Simulation summary

Formula, Space group, Case, Method, Vacuum work function [eV]
Ni2IrPt2, "R-3m, rhombohedral", (0001) surface plane, DFT (r2SCAN), 5.11
LiZnTi4O8, "F-43m, cubic", (310) surface plane, DFT (r2SCAN), 3.11